Formula; Space group; System; Method; Remark; Result
orthorhombic ZrSi2 (zirconium disilicide); Cmcm, #63; Be replacing Zr; RPBE on r2SCAN geometries; not checked against measurements; solution energy (against bulk Be and bulk Zr) 4.02 eV
hexagonal NbSi2 (niobium disilicide); P6222, #180; Zr replacing Si; optB86b-vdW on r2SCAN geometries; not checked against measurements; solution energy (against bulk Zr and bulk Si) 1.75 eV
NbN; P-6m2; interstitial Li; RPBE on r2SCAN geometries; not checked against measurements; solution energy (against bulk Li) 2.71 eV
IrO2; P42/mnm; Fe on Ir's site, rich limits set by the pure elements or spontaneous vacancies, ignoring other compounds; PBEsol on r2SCAN geometries; not checked against measurements; "solution energy (Ir-rich, Fe from bulk Fe) -1.01 eV; solution energy (O-rich, Fe from bulk Fe) -3.67 eV"
NbB2; P6/mmm; interstitial Ga; optB86b-vdW on r2SCAN geometries; "not checked against measurements; it pushes an atom of B off its site"; solution energy (against bulk Ga) 8.16 eV
amorphous-phase Y2O3; -; one triplet O2 molecule, at one cell's lowest site, centred 1.37 Å from the nearest atom of the undisturbed glass, closest contact O to O 2.54 Å; rev-vdW-DF2 on r2SCAN+rVV10 geometries; "not checked against measurements; a learned potential made the glass; bonds of the glass change; the search can miss sites where the gas takes an electron or reacts; counted from a lower form of the glass; the gas is partly an ion, which semilocal DFT favours; some of the gas's spin passes to the glass"; solution energy (from the free gas, negative if bound) 0.01 eV
molybdenum interstitial in amorphous Zr2Al2O7; -; charge +4, Fermi level at mid-gap, mean over cells' lowest sites; DFT (r2SCAN); "not checked against measurements; a learned potential made the glass"; solution energy (against bulk Mo) 0.87 eV
cubic TiC (titanium carbide); Fm-3m, #225; Os replacing C, rich limits set by the pure elements or spontaneous vacancies, ignoring other compounds; optB86b-vdW on r2SCAN geometries; not checked against measurements; "solution energy (Ti-rich, Os from bulk Os) 6.13 eV; solution energy (C-rich, Os from bulk Os) 6.99 eV"
tetragonal Al3 Ru2; I4/mmm, #139; B bound to the Al vacancy, the lowest of the inequivalent Al sites, B next to 4 Ru and 1 Al, including the vacancy's formation, B taken from B2H6 with release of H2, removed Al referred to the pure element; PBEsol on rescaled r2SCAN geometries; not checked against measurements; "solution energy (without zero-point energy) 1.20 eV; solution energy (with zero-point energy from r2SCAN) 0.86 eV"
cubic Ru1 Ti1; Pm-3m, #221; Cr replacing Ru; optB86b-vdW on r2SCAN geometries; not checked against measurements; solution energy (against bulk Cr and bulk Ru) 1.05 eV
orthorhombic RhSi (rhodium silicide); Pnma, #62; Sc replacing Rh, rich limits set by the pure elements or spontaneous vacancies, ignoring other compounds; optB86b-vdW on r2SCAN geometries; not checked against measurements; "solution energy (Rh-rich, Sc from bulk Sc) 1.03 eV; solution energy (Si-rich, Sc from bulk Sc) -0.53 eV"
TaC; Fm-3m; Be on Ta's site, rich limits set by the pure elements or spontaneous vacancies, ignoring other compounds; RPBE on r2SCAN geometries; not checked against measurements; "solution energy (Ta-rich, Be from bulk Be) 1.76 eV; solution energy (C-rich, Be from bulk Be) 1.34 eV"